Calculated properties

With PBEsol+D3(BJ), we obtain for a (100) slab of ordered Mg0.4Cd0.6S0.2Te0.8 in No. 44 (9.0 Å thick layer) an ionization potential (IP) of 5.60 eV.

With AM05, we obtain for ordered Rb0.25K0.75InSbH in No. 160 (remark: doubtful: it includes the strain energy of another functional's geometry) an enthalpy of mixing ΔH_mix from the R3m end members KInSbH and RbInSbH of 0.263 meV/atom.

Calculations on a (010) slab of PtSeTe in No. 11 (7.8 Å thick layer) with mBEEF yield an E_vac − E_F of 5.31 eV.

With DFT (r2SCAN), we obtain for a (110) slab of Pt-Ni compound PtNi4 in No. 87 (8.0 Å thick layer) a surface energy per unit area of 2.47 J/m2.

With DFT-PBEsol, we obtain for Cd4Sn4SeS5Te2 in I4mm a volume of 24.1 Å^3/atom.

With hybrid DFT (HSE06), we obtain for a (010) slab of strontium nickel tin nitride Sr2Ni2Sn2N in No. 12 (8.3 Å thick layer) a calculated E_gap of 0.00 eV.

Calculations on the (10-11) surface of Sr4Te3 in R-3m (11.9 Å film) with vdW-DF-cx (remark: doubtful: it includes the strain energy of another functional's geometry) yield a surface energy per unit area of 0.88 J/m2.

With MACE-MPA-0+D3(BJ) (machine-learned potential), we obtain for substitutional cadmium on the zinc site (Cd_{Zn}) (site 1 of 2) in zinc telluride in No. 59 (sublattice concentration 1/12) (remark: doubtful: it relaxed to a cell whose proportions differ from the given one's by over 8%) a ΔE_sub of 0.08 eV.

With rev-vdW-DF2, we obtain for Y4Po3Te in Pm-3m a bulk elastic modulus of 59 GPa.

Calculations on a (100) slab of Mg-La-Pd-Al compound MgLaPd2Al in No. 129 (6.4 Å thick layer) with r²SCAN+rVV10 yield a calculated E_gap of 0.00 eV.

Calculations on the magnesium platinum palladium boride Mg2Pt4Pd2B in No. 139 with r²SCAN+rVV10 yield a volume of 14.5 Å^3/atom.

With hybrid DFT (HSE06), we obtain for Ag substituting for Al in Pt2CuAl in P4/mmm (1 in 8) a ΔE_sub of 2.86 eV.

With DFT (r2SCAN), we obtain for the Sr-Ca-Zn-Ga compound SrCa2Zn2Ga2 in No. 166 a volume of 25.6 Å^3/atom.

With optPBE-vdW, we obtain for the Fe-Pt-Ni compound Fe2Pt3Ni3 in No. 47 a DOS near E_F (about ±0.4 eV) of 1.007 states/eV per atom, a spin polarization near the Fermi level of -51.69 % and a largest single-site spin moment (m_max) of 3.038 Bohr magnetons.

Calculations on substitutional tin on the arsenic site (Sn_{As}) in vanadium palladium arsenide VPd5As in No. 123 (sublattice concentration 1/4) with DFT-PBEsol yield a ΔE_sub of 0.13 eV.

Calculations on YIn2SnSe4 in P2/m with optB88-vdW yield a DOS near E_F (about ±0.4 eV) of 0.330 states/eV per atom.